compound	symmetry	theory	result
Fe2Co2Ni3	C2/m	r2SCAN with spin–orbit coupling	orbital contribution to the Fe magnetic moment with spins oriented along [0.17 0 1] 0.052 Bohr magnetons; orbital contribution to the Co magnetic moment with spins oriented along [0.17 0 1] 0.073 Bohr magnetons; m_orb(Fe) for M ∥ b 0.053 Bohr magnetons
K3NpSb2Te6	C2/m	r2SCAN+rVV10	energy above hull (E_hull) 6 meV atom⁻¹
Sr4AuGa3	Pmm2	r2SCAN	principal component of the electric field gradient at the gold site -22.9 ×10²¹ V/m²; Au quadrupolar asymmetry parameter ηQ 0.22; magnitude of the Au quadrupole coupling constant 303 MHz; highest Au NQR frequency 153 MHz
C28H24N2O4S4	P-1	r2SCAN+rVV10 shifted to the HSE06 gap	n at 589 nm 1.49